R-3m Ba3P2O8(0001) on P63/mmc WS2(0001) | r²SCAN+rVV10 with HSE06 band edges | valence-band offset (Ba<sub>3</sub>P<sub>2</sub>O<sub>8</sub> minus WS<sub>2</sub>): -0.248 eV | conduction-band offset (Ba<sub>3</sub>P<sub>2</sub>O<sub>8</sub> minus WS<sub>2</sub>): 5.31 eV